Simulation summary

single P-for-N substitution in a free-standing monolayer of beta-ZrNCl | HSE06 (remark: such sites, shapes and spins missed their lab check) | net spin moment (charge 0) 0.0 μB | distance from the P atom to its nearest neighbour, Zr (charge 0) 2.41 Å | Bader charge of the P atom (charge 0) -1.25 e
m-ZrO2(-111) (hydroxylated, 4.5 bridging OH per nm²), ordered monolayer of the silanetriol C4H12O3Si (O-H* + R-Si(OH)3 → O-Si(OH)2R* + H2O, R = butyl), 2.25 × 10¹⁴ molecules/cm², 1 per cell | rev-vdW-DF2 (remark: this kind of calculation missed its lab check; the silanes aren't cross-linked; protons moved, so the layer isn't quite the equation's product; includes a rearrangement of the surface) | monolayer thickness (from the uncoated surface's top atom to the molecules', not counting H) 3.5 Å
amorphous phase of In-Ga-Zn-O with 1:1:4 cation stoichiometry, O atom (neighbours Ga at 1.87 Å (which has 4 O), Zn at 1.96 Å (4 O), In at 2.07 Å (4 O); 3.14 Å from the defect) at interstitial H (charge -1; as H on metal; nearest metals Zn at 1.9 Å, In at 1.9 Å, Zn at 2.2 Å, Zn at 2.5 Å and Zn at 3.2 Å) | r2SCAN (remark: such values missed their lab check; a learned potential made the glass; usually not the lowest form at this charge; includes a lasting rearrangement of the glass) | quadrupole coupling C_Q of ¹⁷O 4.90 MHz | field-gradient asymmetry η 0.50
(101)-oriented α-cristobalite SiO2 with surface concentrations of 2.4 × 10¹⁴ OSi(CH3)3/cm² and 2.4 × 10¹⁴ OH/cm², C atom (in a molecule with no bond to the surface; bonded to 3 H and C; one of 8 alike) of intact adsorbed Hf(NEt2)4, adsorption density 0.61 nm⁻² | r²SCAN ΔSCF on r²SCAN+rVV10 geometries (remark: not checked against measurements; one of several forms of this termination) | core-level C 1s binding-energy shift (relative to C bonded to 3 H and C in gaseous Hf(NEt2)4) -0.60 eV | initial-state part of the C 1s shift (relative to C bonded to 3 H and C in gaseous Hf(NEt2)4) -0.10 eV | final-state (screening) part of the C 1s shift (relative to C bonded to 3 H and C in gaseous Hf(NEt2)4) -0.50 eV
Re (space group P63/mmc), in tension along [10-10], other stresses relaxed | r2SCAN (remark: this method missed its lab check; in r2SCAN the structure is unstable, or nearly so, even before it's strained; earlier instabilities weren't tested) | ideal tensile strength (first peak of the true stress) 47.9 GPa | ratio of the ideal strength to the Young's modulus 0.100
[WO3(C6H5O3)(OH)]²⁻ in aqueous solution, distorted octahedral, singlet, ligand bound by 1 carbonyl O and 1 phenolic O; ligand, in any protonation state: maltolate | ωB97M-V/SMD//B3LYP-D4 with no outer waters | HOMO energy -8.073 eV | LUMO energy (may be a diffuse state) 0.673 eV | continuum solvation energy -963.4 kJ/mol | dipole moment (about the center of mass) 21.84 D
reaction Rh(EtCp)(cod)* → Rh(cod)* + (EtCp)* on Rh(111) precovered with 10.2 H per nm², 1.57 nm² cell, cod: 1,5-cyclooctadiene | optB88-vdW//rev-vdW-DF2 (remark: the same calculation in rev-vdW-DF2 missed its lab check on clean surfaces' barriers; the path may rise further; any barrier to entering the layer is left out; only an estimate, as no saddle converged) | energy of the transition state relative to the gas-phase reactant -0.98 eV
Ge-Ge bond-breaking step in germanium etching by aqueous F⁻ (cluster model Ge(OH)F2-GeH3), associative attack at 1 molar etchant, with 3 more water molecules included explicitly | ωB97M-V/C-PCM//B3LYP-D4 (remark: this method missed its lab check; the change with temperature is unreliable; B3LYP-D4 and ωB97M-V disagree, so the saddle may be misplaced; ωB97M-V's barriers for Ge and SiGe are far above those from measured etch rates) | log10 of the Eyring rate per bond in s⁻¹ (80 °C, 1 mol/L of etchant) -7.3
otherwise hydrogen-terminated Si(110) surface, band of the wag of SiH2 bonded to Ge and Si (one mode per cell) at the reacting site after the step Si2H6(g) → Si2H5* + H* (at two bonded surface atoms (bare Si and bare Ge)), simulation cell of 1.3 nm² | PBEsol (remark: not checked against measurements; the product may have lower forms) | infrared intensity (per cell, field normal to the surface) 59 km/mol
supported 4-atom Sn cluster on adsorbate-free C54-TiSi2(001), putative global minimum, unreacted with the surface | PBEsol (remark: the same calculation in r2SCAN+rVV10 missed its lab check; rests on an intact structure that is metastable against reacting with the surface; a cluster changed between flat and heaped in this method; the thin slab distorts; the surface is metastable, as it has a lower form) | energy to detach one atom as an isolated adatom -0.01 eV
glassy InGaZnO4, Ga atom (bonded to 4 O; to 5 O without the defect; 2.15 Å from the defect) at an O vacancy with one H 2.3 Å away (charge -1; as H on metal; the missing O was bonded to 3 In and 1 Ga; the metals nearest to the vacant site are In at 1.9 Å, In at 1.9 Å, Ga at 2.1 Å, In at 2.6 Å and Ga at 3.6 Å) | HSE06 on r²SCAN geometries (remark: such values missed their lab check; a learned potential made the glass; it may ionize in a larger cell; metals trap two of the electrons, and in HSE06 such forms are almost never as stable as charge +1) | quadrupole coupling C_Q of ⁷¹Ga 21.6 MHz
CCHCHC(O)CCHCHC* dissociation into CCHCHCCO* and CHCHC* on Pt(111) | r²SCAN+rVV10//rev-vdW-DF2 (remark: not checked against measurements) | reaction energy (each species adsorbed separately) -0.32 eV
4H-SiC(11-20) with all other surface sites terminated by H, reaction CH3* + H* → CH2* + H2(g) (elimination from an adsorbed fragment; the group's H leaves with the other site's H) at two bonded surface atoms (Si-CH3 and C-H), simulation cell of area 1.07 nm² | r²SCAN+rVV10 (remark: not checked against measurements; the path's product lies well above the lowest) | reaction energy (to the separated products) 4.09 eV | reaction energy (to the adsorbed products, before desorption) 4.04 eV | desorption energy of the gaseous product 0.05 eV
amorphous In-Zn oxide (In:Zn = 1:1), O atom (bonded to 1 In and 2 Zn; 3.41 Å from the defect) at an O vacancy with one H 2.0 Å away (charge -1; as H on metal; the missing O was bonded to 1 In and 3 Zn; the metals nearest to the vacant site are In at 1.6 Å, Zn at 1.9 Å, Zn at 2.1 Å, Zn at 2.6 Å and Zn at 3.3 Å) | LAK on r²SCAN geometries (remark: such values missed their lab check; a learned potential made the glass; it may ionize in a larger cell; metals trap two of the electrons, and in HSE06 such forms are almost never as stable as charge +1) | quadrupole coupling C_Q of ¹⁷O 2.27 MHz
SiCl3I(ads) → SiCl3(ads) + I(ads) on CoSi2(110) with mixed Co/Si termination | rev-vdW-DF2 (remark: this method missed its lab check) | activation barrier from the adsorbed reactant 0.32 eV | energy of the transition state relative to the gas-phase reactant -0.39 eV
amorphous gallium-zinc oxide (5:1 Ga:Zn), O atom (bonded to 2 Ga and 1 Zn; 3.94 Å from the defect) at interstitial H (charge -1; as a hydroxyl; nearest metals Ga at 2.4 Å, Ga at 2.6 Å, Ga at 2.7 Å, Zn at 3.0 Å and Ga at 3.2 Å) | LAK on r²SCAN geometries (remark: such values missed their lab check; a learned potential made the glass; metals trap two of the electrons) | quadrupole coupling C_Q of ¹⁷O 4.01 MHz
amorphous gallium-zinc oxide (2:1 Ga:Zn), O atom (bonded to 3 Ga; 3.30 Å from the defect) at an O vacancy (charge +2; the missing O was bonded to 2 Ga and 2 Zn; nearest metals Ga at 2.1 Å, Ga at 2.3 Å, Zn at 2.4 Å, Zn at 2.7 Å and Ga at 3.6 Å) | r2SCAN (remark: such values missed their lab check; a learned potential made the glass) | quadrupole coupling C_Q of ¹⁷O 5.42 MHz | field-gradient asymmetry η 0.19
Re_6 on ML 1T-HfS2, putative global minimum, unreacted with the surface | HSE06+D3(BJ)//r²SCAN+rVV10 (remark: the same calculation in r2SCAN+rVV10 missed its lab check; a much lower form may have been missed; rests on an intact structure that is metastable against reacting with the surface; the program warned about an electronic state; the flat form isn't level) | binding energy per atom against isolated adatoms (positive if bound) 0.98 eV | binding energy per atom against free atoms (positive if bound) 4.52 eV | energy to split into adsorbed clusters of 4 and 2 atoms 3.40 eV
amorphous In-Ga oxide (In:Ga = 3:1), In atom (bonded to 6 O at 2.10 to 2.44 Å), defect-free, quenched sample 8 | HSE06 on r²SCAN geometries (remark: such values missed their lab check, which had only other elements; a learned potential made the glass) | quadrupole coupling C_Q of ¹¹⁵In 297 MHz
ferroelectric orthorhombic hafnium(IV) oxide, complex formed by a substitutional N impurity at the O site and a substitutional Al impurity at the Hf site, charge -1, spin 1/2, on the O site with 3 Hf at a mean 2.10 Å, about C1 symmetry, nucleus: O with 3 Hf at 2.04 to 2.14 Å, 2.88 Å from the atom with the most spin | HSE06 (remark: the electron may be partly the host's own) | net p spin on the atom (in its PAW sphere) 0.015 electrons
a-Al2O3 on (-201)-oriented β-Ga2O3, O atom (bonded to 3 Al at 1.74 to 1.99 Å; 2.0 Å from the defect's centre; 4.1 Å into the amorphous Al2O3 from the interface) at an O vacancy (charge +2; 2.6 Å into the amorphous Al2O3 from the interface) in a stack | PBEsol ΔSCF on HSE06 geometries (remark: atoms' shifts narrowly missed their lab check; one small model of the interface; the glass has partly ordered; includes a wider rearrangement of the stack) | core-level O 1s binding-energy shift (relative to the same atom without the defect) 1.40 eV | initial-state part of the O 1s shift (relative to the same atom without the defect) 1.30 eV | final-state (screening) part of the O 1s shift (relative to the same atom without the defect) 0.10 eV
CH3N(CH)CH3(ads) → CH3N(CH)CH2(ads) + H(ads) on RuAl(110) with mixed Al/Ru termination | harmonic transition-state theory on r²SCAN+rVV10//rev-vdW-DF2 (remark: the same calculation in rev-vdW-DF2 missed its lab check on barriers; the slab's lower magnetic state isn't used) | log10 of the forward rate constant in s⁻¹ (200 °C) 7.2 | log10 of the forward rate constant in s⁻¹ (300 °C) 8.4 | log10 of the forward rate constant in s⁻¹ (400 °C) 9.2 | log10 of the backward rate constant in s⁻¹ (300 °C, per site at unit coverages) 5.7
cleavage of the Si–O bond by H3PO4 in water for the Si(OH)3-OSi(OH)3 cluster model of SiO2, no additional explicit waters, 1 M etchant, associative pathway | r²SCAN-D4/SMD//B3LYP-D4 (remark: this method missed its lab check) | Gibbs energy barrier at 25 °C (largest rise from the reactants or any minimum reached first) 80.7 kJ/mol | log10 of the Eyring rate per bond in s⁻¹ (25 °C, 1 mol/L of etchant) -1.3
one substitutional tin atom on the molybdenum sublattice 1.2 Å below the hexagonal MoSi2(10-11) surface terminated by silicon, Sn moves off-site on relaxation | BEEF-vdW on rescaled rev-vdW-DF2 geometries (remark: the same calculation in rev-vdW-DF2 missed its lab check on pure metals) | substitution energy (Sn taken from solid α-Sn, Mo returned to solid Mo) 1.80 eV | segregation energy (from the like site 4.6 Å deep, negative if this site is favored) -3.60 eV